{"compound": "GaAlO3", "space_group": "Cm", "system": "-3% biaxial strain in the (010) plane, other dimensions held", "method": "PBE", "me* [m_e]": 0.33}
{"compound": "GaB3N2P2", "space_group": "Cm", "method": "GFN1-xTB (tight binding)", "me* [m_e]": 0.33}